Simulation summary

Pca2₁ HfO₂:C (1.56% anion-site substitution, 1.56% of O sites vacant for charge compensation) (no external stress, supercell composition Hf₃₂CO₆₂) was studied in r2SCAN (remark: not checked against measurements), where its bulk modulus (Voigt–Reuss–Hill average) equals 222 GPa and its Hill-averaged shear modulus equals 110 GPa. An O atom (bonded to 3 In; 3.30 Å from the defect) at interstitial H (charge +1; as a hydroxyl; nearest metals In at 2.7 Å, Zn at 2.7 Å, In at 2.8 Å, In at 2.9 Å and In at 3.2 Å) in amorphous In-Zn mixed oxide with a molar In-to-Zn ratio of 5:1 was studied in r2SCAN (remark: not checked against measurements; a learned potential made the glass; includes a lasting rearrangement of the glass; without the cell's charged background, about 0.2 eV higher per unit of positive charge; with the core hole its sign may differ), where its initial-state O 1s core-level shift (CLS) from the mean O binding energy in the defect-free film equals 0.23 eV and its O 1s BE shift (initial state only, same atom, defective minus pristine) equals -0.05 eV. CH₃NH₂ on the Si/Ti-terminated (0001) surface of Ti₅Si₃ was studied in detailed balance with unit sticking on r²SCAN+rVV10//rev-vdW-DF2 (remark: the same calculation in rev-vdW-DF2 missed its lab check on binding energies; run without spin, with rev-vdW-DF2's change with spin added; the program warned about an electronic state), where its log10 of the rate constant for desorption in s⁻¹ at 200 °C equals 1.1, its log10 of the rate constant for desorption in s⁻¹ at 300 °C equals 3.7 and its log10 of the rate constant for desorption in s⁻¹ at 400 °C equals 5.6. Within r2SCAN, a Ga atom (bonded to 6 O; 3.46 Å from the defect) at an O vacancy holding one H (charge +1; as H on metal; the missing O was bonded to 3 Ga; nearest metals Ga at 1.9 Å, Ga at 1.9 Å, Ga at 2.2 Å, Ga at 3.2 Å and Ga at 3.4 Å) in non-crystalline Ga₂O₃ (remark: not checked against measurements; a learned potential made the glass; without the cell's charged background, about 0.2 eV higher per unit of positive charge; with the core hole its sign may differ) is found to have an initial-state Ga 1s core-level shift (CLS) from the mean Ga binding energy in the defect-free film of -0.56 eV and a Ga 1s BE shift (initial state only, same atom, defective minus pristine) of -0.01 eV. the reaction Ru(chd)(CO)3* → Ru(cyclo[CH2CHCHCHCHCH])(CO)3* + H* on Ru(10-15) precovered with 5.9 CO per nm² (1.69 nm² cell, chd: 1,3-cyclohexadiene) was studied in optB88-vdW//rev-vdW-DF2 (remark: this method puts whole depositions too far uphill; an adsorbate's ring lies on the surface, and has nearly left its metal; an adsorbed state may be short-lived), where its ΔrE for separately adsorbed species equals -0.89 eV. Within harmonic transition-state theory on RPBE//rev-vdW-DF2, AlH(CH₃)₂* → AlH(CH₃)* + CH₃* on the (110) face of RhAl, Al/Rh-terminated, with 5.9 Cl nm⁻² preadsorbed (1.01 nm² surface supercell) (remark: the layer rearranges into a higher form than its reference, and a lower one may exist; no saddle, and the path may rise further) is found to have a log10 of the reverse rate constant in s⁻¹ at 300 °C, per site at unit coverages of 7.6 and a decadic logarithm of the reactive sticking coefficient at 300 °C in the absence of blocking by the layer of -1.9. Within TASK, In-on-Hf substitutional defect near the amorphous HfO₂/amorphous InGa₃Zn₂O₈ heterointerface (within a-HfO₂, 2.2 Å beyond interface 2, first shell of 6 O) (remark: one site in one model; involves a charge at which the stack's own anions bond to each other; the same calculation in HSE06 missed its lab check) is found to have a Hubbard U of the defect level, U_eff, with q = 0 as the middle charge state of -0.25 eV. The reaction O-H* + ZnEt2 → O-ZnEt* + C2H6 (first ligand exchange) on hydroxylated monoclinic ZrO₂(1̄11) with 2.3 terminal OH, 2.3 bridging OH and 2.3 H₂O per nm² (surface cell area 1.33 nm²) was studied in RPBE//r²SCAN+rVV10 (remark: not checked against measurements), where its adsorption energy of the reactant before it reacts (negative values mean binding) equals 1.02 eV and its reaction energy from separated reactants to separated products, best site found equals -0.80 eV.